First-principles data

monoclinic Ti2NiAl5 [P2, monoclinic] by MACE-MPA-0 (machine-learned potential) (remark: without LO-TO splitting) → highest Γ-point phonon frequency 306 cm-1
Mg3Bi2 [P-3m1], on the lattice of Mg3Sb2 by PBEsol (remark: without LO-TO splitting) → highest Γ-point phonon frequency 248 cm-1
ScGaN2 [R-3m] by PBE (remark: without LO-TO splitting) → highest Γ-point phonon frequency 620 cm-1
CdIn [P-6m2] by PBE (remark: without LO-TO splitting) → highest Γ-point phonon frequency 99 cm-1